DFT results

PET-OMat-S (machine-learned potential) run on CaPdP in P63/mmc, +1% biaxial strain in the (10-10) plane finished: strain energy per atom = 1.064 meV/atom, average in-plane stress (tensile positive) = 0.817 GPa
DFT-PBEsol run on CsUTiTe5 in Pmma, +2.4% biaxial strain in the (001) plane, other dimensions held (remark: doubtful) finished: strain energy per atom = 7.428 meV/atom
r2SCAN+D3(BJ) run on C5FeO5 in C2/c, No. 15, under biaxial strain of +1% in the (001) plane finished: strain energy per atom = 0.152 meV/atom, average in-plane stress (tensile positive) = 0.149 GPa
DFT (r2SCAN) run on Ga4Al3P3Sb4 in R3m, +0.8% biaxial strain in the (0001) plane finished: strain energy per atom = 1.320 meV/atom, average in-plane stress (tensile positive) = 1.109 GPa
PET-OMat-S (machine-learned potential) run on LaAlO in P4/nmm, No. 129, under biaxial strain of +1% in the (001) plane finished: strain energy per atom = 1.445 meV/atom, average in-plane stress (tensile positive) = 1.004 GPa
MACE-MPA-0 (machine-learned potential) run on Pt5InGe in P4/mmm, +1.5% biaxial strain in the (001) plane, other dimensions held finished: strain energy per atom = 9.343 meV/atom, average in-plane stress (tensile positive) = 5.763 GPa
MACE-MPA-0 (machine-learned potential) run on LiBa4Bi3O12 in Im-3m, No. 229, +1% uniaxial strain parallel to [111] finished: strain energy per atom = 0.595 meV/atom, uniaxial normal stress (compression negative) = 1.180 GPa
r2SCAN+rVV10 run on TiSnPtS6 in P3m1, No. 156, (0001) in-plane biaxial strain of +1.6%, no out-of-plane cell relaxation finished: strain energy per atom = 6.200 meV/atom, average in-plane stress (tensile positive) = 3.072 GPa
PET-OMAD-S (machine-learned potential) run on MgCdZn2S4 in I-42m, +2.25% biaxial strain in the (001) plane, other dimensions held finished: strain energy per atom = 8.960 meV/atom, average in-plane stress (tensile positive) = 2.862 GPa
PET-OMat-S (machine-learned potential) run on MnB4 in Immm, No. 71, under biaxial strain of -1.2% in the (100) plane finished: strain energy per atom = 4.878 meV/atom, average in-plane stress (tensile positive) = -9.021 GPa
PET-MAD-S 1.6 (machine-learned potential) run on inverse spinel Mg2TiO4 in Imma, +3% biaxial strain in the (001) plane finished: strain energy per atom = 12.39 meV/atom, average in-plane stress (tensile positive) = 6.059 GPa
GAM run on Sr4Te3 in R-3m, No. 166, -1.6% uniaxial strain parallel to [1-100] finished: strain energy per atom = 1.364 meV/atom, uniaxial normal stress (compression negative) = -0.544 GPa